Simulation summary

According to DFT-LDA, the neutral point defect Al_i in trigonal AlInPSb (P3m1, No. 156) (supercell of 36 atoms) has a density of electronic states g(E) within roughly 0.4 eV on either side of the Fermi level of 0.227 states/eV per atom. According to r2SCAN+SOC, a neutral N interstitial in VRh3 (P63/mmc) (24-atom cell) has a density of electronic states g(E) within roughly 0.4 eV on either side of the Fermi level of 0.727 states/eV per atom. At the HLE17 level, Bi substituting for Si in FeAl3Si2 (Pbcn) (1 in 8) shows a density of electronic states g(E) within roughly 0.4 eV on either side of the Fermi level of 0.233 states/eV per atom. According to DFT-LDA, a neutral Ba vacancy (next to 9 Ba, 2 In and 2 Mg) in Ba6Mg2In (Fmmm) (27-atom cell) has a density of electronic states g(E) within roughly 0.4 eV on either side of the Fermi level of 0.962 states/eV per atom. At the optB88-vdW level, CuAu2Te4 (C2/m) shows a density of electronic states g(E) within roughly 0.4 eV on either side of the Fermi level of 0.499 states/eV per atom. According to MVS, tetragonal BiInPt5 (P4/mmm, No. 123) has a density of electronic states g(E) within roughly 0.4 eV on either side of the Fermi level of 0.312 states/eV per atom. According to DFT (PBEsol), Ca substituting for In in InTe (Fm-3m) (1 in 16) has a density of electronic states g(E) within roughly 0.4 eV on either side of the Fermi level of 0.427 states/eV per atom. According to HISS, triclinic Cu2AgAlNi12 (P-1, No. 2) has a density of electronic states g(E) within roughly 0.4 eV on either side of the Fermi level of 0.232 states/eV per atom, a spin polarization around the Fermi energy of -11.05 % and a largest single-site spin moment (m_max) of 0.956 Bohr magnetons.